compound & space group & system & theory & remark & result \\
\hline
IrTa & P4/mmm & +1% uniaxial strain along [100] & PBEsol & - & lowest optical phonon at the zone centre (negative if imaginary) 124.5 cm⁻¹ \\
IrRu5Ti2 & Amm2 & - & PET-MAD-S 1.6 (machine-learned potential) & - & shear modulus (Hill average) 66.49 GPa; Young's modulus (Hill average) 180.8 GPa; Poisson's ratio (Hill average) 0.360; longitudinal speed of sound in a polycrystal 5.109 km/s; transverse speed of sound in a polycrystal 2.391 km/s; elastic Debye temperature 331.3 K \\
OsRbF6 & R-3 & - & PBEsol & - & computed band gap 1.24 eV \\
GaIn3O6 & R3 & - & r²SCAN+rVV10 & - & computed band gap 2.07 eV \\
In2Te5 & I4/m & - & LDA & doubtful & static dielectric constant 25.6 \\
Ru2LaSi2N & I4/mmm & - & PBEsol & - & bulk modulus 183 GPa \\
PtPdSr6Ba4 & C2/m & - & r²SCAN+SOC & doubtful: it includes the strain energy of another functional's geometry & formation energy -0.28 eV per atom \\
HgCd3Se4 & R3m & - & r2SCAN & - & volume 29.0 Å³ per atom \\
Ba3S2Se & P-3m1 & - & B3LYP & - & computed smallest direct gap 3.612 eV \\
Y4SeS5 & P-1 & - & r2SCAN & doubtful & hole mass (harmonic mean over directions) 0.883 m_e \\
MgLu2SiO6 & R-3 & - & MACE-MPA-0 (machine-learned potential) & - & elastic constant C44 54.87 GPa; Poisson's ratio (Hill average) 0.240; longitudinal speed of sound in a polycrystal 5.077 km/s; transverse speed of sound in a polycrystal 2.970 km/s; elastic Debye temperature 448.1 K \\
ZnCu2Br4 & P-42m & - & AM05 & - & formation energy -0.53 eV per atom \\
TiTaSi2 & Amm2 & on the lattice of ZrTiSi2 & PBEsol & - & electron-phonon coupling constant λ 0.550; electrons' mean free path at 300 K 4.004 nm \\
LaCuAs & P63/mmc & on the lattice of LaAgAs & optPBE-vdW & - & lowest optical phonon at the zone centre (negative if imaginary) 67.35 cm⁻¹ \\
Rb2K2Cs4SeS3 & Fmm2 & - & PBEsol & - & formation energy -1.05 eV per atom \\
Mg2GeSiP4 & I-4 & - & DD-r²SCANH & - & computed smallest direct gap 2.311 eV \\
Au7PdCu & P312 & - & MS1 & - & volume 16.1 Å³ per atom \\
La2HfN & Immm & - & PET-OMat-S (machine-learned potential) & - & formation energy -0.70 eV per atom \\
SrMg2O3 & P-3m1 & - & r2SCAN & - & formation energy -2.82 eV per atom \\
ScInN2 & R-3m & - & PET-OMAD-S (machine-learned potential) & - & lowest optical phonon at the zone centre (negative if imaginary) 145.9 cm⁻¹; mean lattice thermal conductivity at 300 K 10.85 W/(m K); lattice thermal conductivity across the c axis at 300 K 11.87 W/(m K); lattice thermal conductivity along the c axis at 300 K 8.820 W/(m K); mean lattice thermal conductivity at 300 K with a single isotope of each element 10.86 W/(m K) \\
YAgSe2 & C2/m & -0.5% biaxial strain in the (010) plane & r2SCAN & - & static dielectric constant 13.4 \\
NiRh4 & I4/m & - & PBEsol & - & bulk modulus 282 GPa \\
Ti2NiSi & P4/mmm & - & PBEsol & without LO-TO splitting & highest zone-center phonon frequency 388 cm⁻¹ \\
TlAlK2I6 & R3 & - & PET-OMat-S (machine-learned potential) & - & bulk modulus 12 GPa \\
half-Heusler BiPtLa & - & - & r2SCAN & - & formation energy -1.18 eV per atom \\
Sn2BaGe2 & I4/mmm & - & mBEEF & - & volume 28.4 Å³ per atom \\
Pb4At5I3 & Cm & - & r²SCAN+rVV10 & - & volume 43.8 Å³ per atom \\
LaGe & Pnma & - & PBEsol & - & density of states within about 0.2 eV of the Fermi level 0.862 states/eV per atom; shear modulus (Hill average) 41.01 GPa; Young's modulus (Hill average) 103.1 GPa; Poisson's ratio (Hill average) 0.257; longitudinal speed of sound in a polycrystal 4.298 km/s; transverse speed of sound in a polycrystal 2.459 km/s \\
PtCoLaAs2 & I-4m2 & - & optB88-vdW & - & density of states within about 0.4 eV of the Fermi level 0.674 states/eV per atom; spin polarisation near the Fermi level -16.59 %; largest spin moment on one atom 1.088 μB \\
Sc3PtGa5 & P-62m & - & HSE06 & without LO-TO splitting & highest zone-center phonon frequency 252 cm⁻¹ \\
CsAu2F3 & Immm & on the lattice of CsAg2F3 & PBEsol & without LO-TO splitting & highest zone-center phonon frequency 243 cm⁻¹ \\
PdNi2O4 & Cmmm & - & GAM & not the ground state; doubtful: the cell and its end members may not have kept one structure & energy of mixing from Ni3O4 and Pd3O4 in the Cmmm structure 17.95 meV/atom \\